{"compound": "Al2Si2O5(OH)4", "space_group": "Cc", "measured": "refractive index = 1.56 (dickite, at 589 nm, anisotropic crystal)", "method": "r²SCAN+rVV10 shifted to the HSE06 gap", "refractive index at 589 nm (at 3° from a)": 1.55, "refractive index at 589 nm (along b)": 1.55, "refractive index at 589 nm (nearly perpendicular to the ab plane)": 1.58}